DFT results

| crystal | symmetry | case | method | remark | result |
|---|---|---|---|---|---|
| aqueous [Ga(C2H3N)(H2O)5]³⁺ | - | octahedral, singlet, ligand bound by 1 N; ligand, in any protonation state: acetonitrile | B3LYP-D4/C-PCM with 12 explicit outer waters | a structure keeps a stray imaginary mode | mean bond length from Ga to the ligand's N 2.055 Å; mean bond length from Ga to water 2.000 Å; number of hydrogen bonds donated to the outer waters 10; number of hydrogen bonds accepted from the outer waters 2 |
| InGaZnO4 in a low-density amorphous state at 4.75 g/cm³ | - | In atom (bonded to 6 O at 2.09 to 2.35 Å), defect-free, quenched sample 8 | LAK on r2SCAN geometries | such values missed their lab check, which had only other elements; a learned potential made the glass | quadrupole coupling C_Q of ¹¹⁵In -131 MHz |
| AlHCl2 adsorbed on Al/Ni-terminated NiAl(110) | - | - | optB88-vdW//rev-vdW-DF2 | the same calculation in rev-vdW-DF2 missed its lab check on binding energies | harmonic free energy of adsorption at 10 Pa (200 °C) -0.58 eV; harmonic free energy of adsorption at 10 Pa (300 °C) -0.33 eV; harmonic free energy of adsorption at 10 Pa (400 °C) -0.08 eV |
| perovskite SrTiO3 with 1 Sc and 1 Ta both substituting for Ti per 4 formula units | - | lowest arrangement found, stress-free, space group P1 | DD-PBE0 on r2SCAN+rVV10 geometries | not checked against measurements; its symmetry isn't settled | theoretical band gap 3.96 eV |
| monoclinic As2Se3 | P21/c, monoclinic | Al in an interstitial position | DD-RSH-CAM | a lower state may be missing; this method missed its lab check | transition level above valence band (+3/+1) 0.79 eV; transition level below conduction band (+3/+1) 1.40 eV |
| the reaction Si2Cl6* → SiCl2SiCl3* + Cl* on Si-terminated CoSi2(111) precovered with 2.7 Co per nm² | - | 1.12 nm² cell | harmonic transition-state theory on rev-vdW-DF2 | this method missed its lab check on clean surfaces' barriers; an adsorbate has partly split; DFT didn't follow the whole path; the saddle is mainly another motion than the bond's breaking | log10 of the backward rate constant in s⁻¹ (300 °C, per site at unit coverages) -2.7 |
| unsupported 6-cation-layer ZrO2 (110) slab cleaved from the tetragonal P42/nmc phase | - | indexed on a 3.6 × 3.6 × 5.2 Å cell, with 2 × (O replaced by NH) on each face per 26 Å² cell | r2SCAN on r2SCAN+rVV10 geometries | not checked against measurements; it may have no barrier to the lower form; only metastable | surface energy (mean of both faces, relative to the crystal and free NH3 and H2O at 0 K) 3.03 J/m²; energy relative to the bulk monoclinic (P21/c) phase and free NH3 and H2O at 0 K 912.8 meV per cation; energy change from the bare film (per O replaced by NH, taking up NH3 and giving off H2O, negative if favorable) 0.952 eV |
| gas-phase reaction MoO2(acac)2 + H2 → MoO2H(acac) + Hacac | - | acac: acetylacetonato | PBE0-D3(BJ) | - | magnitude of the transition state's imaginary frequency 337 cm-1; H-H distance in the transition state (breaking bond) 0.836 Å; Mo-O distance in the transition state (breaking bond) 3.585 Å; O-H distance in the transition state (forming bond) 1.519 Å; Mo-H distance in the transition state (forming bond) 1.945 Å |
| OH-terminated amorphous HfO2 (6.7 OH nm⁻²) | - | reaction O-H* + SiMe3(NMe2) → O-SiMe3* + HNMe2 (SiMe3(NMe2) = (dimethylamino)trimethylsilane), 1.19 nm² cell, gas at 10 Pa | transition-state theory on HSE06-D3(BJ)//r2SCAN+rVV10 | r2SCAN+rVV10 missed its lab check on sticking probabilities; one patch of a glass that a learned potential made; other bonds change too | log10 of the net rate per site in s⁻¹, ignoring competing reactions (150 °C) 0.2; log10 of the net rate per site in s⁻¹, ignoring competing reactions (250 °C) -0.5; log10 of the net rate per site in s⁻¹, ignoring competing reactions (350 °C) -1.0; log10 of the net rate per site in s⁻¹, ignoring competing reactions (450 °C) -1.3 |
| Si(100)-2×1 surface saturated with H–Si–Si–OH dimers, all oriented the same way within a row | - | F atom (bonded to Si of the surface) of reacted hexafluorobutadiene (split into C4F5 (on Si) and F (on Si)), coverage 0.85 per nm² | r2SCAN+rVV10 | other products may be lower | bond length F-Si (to the surface) 1.61 Å; height above the adsorbate-free surface's top heavy atom -0.6 Å |
| t-phase HfO2 (P42/nmc) with 3.12% Ba (cation-site basis) and 1.56% compensating O vacancies (O-site basis) | - | clamped to the polar phase's (111) plane at +1% biaxial strain, in its own lowest orientation, one quasi-random Hf31BaO63 cell | r2SCAN+rVV10 | the tetragonal cell is distorted, and is tetragonal only on average | effective coordination number of Ba 8.5; mean bond length of Ba 2.638 Å; effective coordination number of Hf 6.7; mean bond length of Hf 2.142 Å; effective coordination number of O 3.4; mean bond length of O 2.146 Å |
| amorphous InGaZnO_x (In/Ga/Zn molar ratio 1/1/4) | - | O atom (bonded to 1 In and 4 Zn; to 1 In and 3 Zn without the defect; 2.76 Å from the defect) at an O vacancy holding two H (charge +2; as one H on metal and a hydroxyl; the missing O was bonded to 1 In and 3 Zn; nearest metals Zn at 1.9 Å, Zn at 2.0 Å, Zn at 2.4 Å, In at 2.6 Å and Ga at 3.1 Å) | r²SCAN | such values missed their lab check; a learned potential made the glass | quadrupole coupling C_Q of ¹⁷O 3.60 MHz; field-gradient asymmetry η 0.45 |
| *BH3 → *BH2 + *H on Rh(111) predosed with boron to 23.8 atoms nm⁻² | - | 1.01 nm² cell | harmonic transition-state theory on optB88-vdW//rev-vdW-DF2 | the same calculation in rev-vdW-DF2 missed its lab check on clean surfaces' barriers; the layer has a lower arrangement that the search missed; the surface itself rearranges; counts from the reactant's rearranged layer; the top may be too high, as its layer is in a higher form than the reactant's | log10 of the reaction probability per collision from the gas (300 °C) 0.0 |
| a-Si3N4 with 4.3 F/nm² and 4.3 NH/nm² | - | inhibitor layer of butanethiol (bound by BuSH → C4H9S* + H*, opening a bond of the surface), 1.16 nm² cell | optB88-vdW//r2SCAN+rVV10 | r2SCAN+rVV10 missed its lab check on layers' densities and losses; one patch of a glass that a learned potential made; sensitive to the site; the slab has a lower form; this layer may not form | saturation coverage (until sites run out or further molecules gain over 1.1 eV less than the first) 1.7 molecules per nm² |
| Cl-passivated Si(001)-(2×1) | - | reaction GeH4(g) + Cl* → H* + GeH3Cl(g) (exchange with a surface group; the two bonds swap partners) at a surface Ge atom next to Si, 2.36 nm² cell | transition-state theory on ωB97M-V//r2SCAN+rVV10 | not checked against measurements | log10 of the rate of crossing the barrier in s⁻¹ (from the gas at 1 Torr, per free site, 400 °C) -7.1; log10 of the rate of crossing the barrier in s⁻¹ (from the gas at 1 Torr, per free site, 600 °C) -4.8; log10 of the rate of crossing the barrier in s⁻¹ (from the gas at 1 Torr, per free site, 800 °C) -3.3; log10 of the rate of crossing the barrier in s⁻¹ (from the gas at 1 Torr, per free site, 1000 °C) -2.2 |
| gaseous Si(NMe2)2(OiPr)2 | - | - | PBE0-D3(BJ) | - | Si-N distance (centre to ligand) 1.702 Å; Si-O distance (centre to ligand) 1.644 Å; intrinsic atomic orbital charge on the central Si 1.63 e; Bader charge on the central Si 3.21 e |
| the aqueous equilibrium [In(H2O)6]³⁺ + C3H4N2 ⇌ [In(C3H4N2)(H2O)5]³⁺ + H2O | - | ligand, in any protonation state: imidazole | PBE0-D3(BJ)/SMD//B3LYP-D4 with 12 explicit outer waters | the same calculation in ωB97M-V/SMD missed its lab check; the method's mean absolute error on like measurements is 2.2 log units | log10 of the binding constant at 25 °C 5.8 |
| hydroxylated (0001) slab of wurtzite ZnO (bridging OH: 5.6 nm⁻²) | - | surface Zn atom (bonded to 3 O, and to S of the adsorbate; 1.1 Å below the adsorbate-free surface's top heavy atom) beside reacted EtSH (split into C2H5S (on Zn) and H (on O)), coverage 0.92 per nm² | r2SCAN ΔSCF on r2SCAN+rVV10 geometries | its lab check passed, but had no case like this; the slab has an unscreened polarization field; the slab's own field lowers the top's lines by roughly 0.2 eV against the substrate's; other products may be lower | core-level Zn 2p3/2 binding-energy shift (relative to the substrate's own line) 0.41 eV; initial-state part of the Zn 2p3/2 shift (relative to the substrate's own line) 0.53 eV |
| AuAl2 | Fm-3m, cubic | Cl trapped at a vacancy of Au, Cl next to 8 Al | r²SCAN | it has a very soft mode at the vacancy, so its vibrations are rough | vibrational energy ħω of Cl in the fixed host (lowest of three modes) 6 meV; vibrational energy ħω of Cl in the fixed host (middle of three modes) 7 meV; vibrational energy ħω of Cl in the fixed host (highest of three modes) 10 meV |
| Al2O3-on-GaN heterostructure with (0001) substrate orientation | - | O atom (bonded to 3 Al at 1.68 to 1.98 Å; 2.6 Å from the defect's centre; 2.9 Å into the amorphous Al2O3 from the interface at the Ga face (0001) of GaN) at an O vacancy (charge +2; 4.8 Å into the amorphous Al2O3 from the interface at the Ga face (0001) of GaN) in a stack | HSE06 ΔSCF | atoms' shifts narrowly missed their lab check; one small model of the interface; the glass has partly ordered; includes a wider rearrangement of the stack; not converged with the cell's size | core-level O 1s binding-energy shift (relative to the same atom without the defect) 1.32 eV |
| trigonal LiNbO3 | - | Cr-for-Li substitution | HSE | less sure for a partly filled d or f shell; the host's gap is unsure; this method missed its lab check | transition level above valence band (+4/+3) 1.05 eV; transition level below conduction band (+4/+3) 4.18 eV; transition level above valence band (+3/+2) 1.46 eV; transition level below conduction band (+3/+2) 3.77 eV; transition level above valence band (+2/+1) 4.40 eV; transition level below conduction band (+2/+1) 0.83 eV |
| α-cristobalite SiO2(101) with 4.9 single silanols per nm² | - | C atom (in C8H8O2Ru; bonded to O and Ru; one of 2 alike) of the adsorbed product of the step Ru(chd)(CO)3 → Ru(chd)(CO)2* + CO (chd = 1,3-cyclohexadiene), coverage 0.61 per nm² | r2SCAN on r2SCAN+rVV10 geometries | the product may have lower forms | Bader charge of C (ground state) 0.93 e; Bader charge of C (with the core hole, counting its charge) 0.36 e; adsorbate's gain of Bader electrons with the core hole (which overstates the charge transfer) 0.09; range of the initial-state C 1s shifts over the like atoms (highest less lowest) 0.12 eV |
| GeCl4 adsorbed on the clean α-Al2O3(0001) surface | - | coverage 0.73 per nm², reacted: split into GeCl3 (on Al and O) and Cl (on Al), 1 Ge-Cl bond opened | HSE06-D3//r2SCAN+rVV10 | not checked against measurements; other products may be lower | reactive adsorption energy from the gas (negative if exothermic) -2.21 eV |
| Pt_2 cluster on monolayer MoS2 | - | lowest form found, unreacted with the surface | r2SCAN+rVV10 | this method missed its lab check | binding energy per atom against isolated adatoms (positive if bound) 0.16 eV; energy to detach one atom as an isolated adatom 0.32 eV; energy per atom relative to the bulk metal 2.84 eV; binding energy per atom against free atoms (positive if bound) 3.27 eV |
| gaseous SnCl2(OtBu) | - | name: (tert-butoxo)dichlorotin | ωB97X-D3(BJ) | - | Hirshfeld spin population on the tert-butoxo ligand 0.17 |
| SrNiGe | Pnma | r2SCAN structure, axes b < a < c | PBEsol + Boltzmann transport with a constant mean free path | the same calculation in r2SCAN missed its lab check; so anisotropic that a polycrystal's value can lie far from the mean | apparent carrier density from the size of the mean Hall coefficient at 295 K 1.92 ×10²² cm⁻³; Hall mobility at 295 K per nm of mean free path 1.35 cm²/(V s) |
| clean Ge(100)-p(2×2) with buckled dimers | - | SiH4 adsorbed, 1.28 nm² cell, gas at 10 Pa | transition-state theory on r2SCAN+rVV10 | - | log10 of the equilibrium fractional coverage by the intact molecule, ignoring reactions (250 °C) -7.1 |
| the aqueous reaction HF + SiH3(NHSiH3) → SiH3F + SiH3(NH2) | - | undissociated molecules at 1 mol/L in pure water, no explicit solvent | r2SCAN-D4/SMD//B3LYP-D4 | checked against only a few measurements; the continuum hydrates HF too weakly | Gibbs energy of reaction at 25 °C -65.0 kJ/mol |
| single gas-phase pair of neutral Fe and La atoms | - | lowest electronic state found, head-on collision, by centre-of-mass energy | scalar-relativistic CCSD(T) | not checked against measurements | distance of closest approach (at 30 eV) 1.287 Å; distance of closest approach (at 100 eV) 1.060 Å; distance of closest approach (at 300 eV) 0.852 Å; distance of closest approach (at 1000 eV) 0.624 Å |
| layer of C adatoms on Si-terminated IrSi (011) (axes b < a < c) | - | 1.57 nm² cell | rev-vdW-DF2 | the surface itself rearranges | work function (5.1 per nm²) 4.88 eV; mean Bader charge per adsorbate (5.1 per nm²) -1.68 e |
| Se-doped wurtzite Zn0.67Mg0.33O (2.08% anion substitution) | - | stress-free, one quasi-random Zn32Mg16O47Se cell | GGA-PBEsol | not checked against measurements | electromechanical coupling kt² 11.6 % |
| adsorbate-free hexagonal La2O3(0001) surface | - | top La atom (originally bonded to 6 O), 1.20 nm² cell | r2SCAN+rVV10 | - | Bader charge of the La atom 2.09 e; length of the La atom's shortest bond to the surface 2.35 Å |